First-principles data

| Crystal | Symmetry | System | Theory | Remark | m_e* [m_0] |
|---|---|---|---|---|---|
| CaPbTe2 | P4/mmm | (001) in-plane biaxial strain of +1.6% | DFT (LDA) | - | 0.12 |
| Ge5Si9 | R3m | -0.75% [0001] uniaxial strain | GFN1-xTB (tight binding) | - | 0.33 |
| ottemannite Sn2S3 | Pnma | +1.5% shear strain between [010] and [001] | DFT-PBE | doubtful | 0.92 |
| ordered Zr0.5Ti0.5O2 | Cmmm | - | DFT-PBE | doubtful | 0.95 |
| germania (GeO2) | C222_1 | (001) in-plane biaxial strain of -1% | DFT-PBE | - | 0.64 |
| SnGeO4 | Pnc2 | +1.5% biaxial strain in the (001) plane | DFT-PBEsol | - | 0.17 |
| tetragonal lead(II) oxide | - | (001) in-plane biaxial strain of +0.75% | vdW-DF-cx | - | 0.32 |
| Cs2CuAlCl6 | P-3m1 | - | DFT-PBEsol | - | 0.46 |
| Pb6Se3TeS2 | P2 | - | DFT-PBE | - | 0.18 |
| Pb2TiSnO6 | Fm-3m | - | DFT-PBEsol | - | 0.28 |
| Ga2ScAlO6 | P1 | (100) in-plane biaxial strain of +0.5% | DFT-r2SCAN | - | 0.37 |
| ordered In0.75Ga0.25N | P6_3mc | - | DFT (LDA) | doubtful: the gap is so narrow that the bands may be inverted | 0.03 |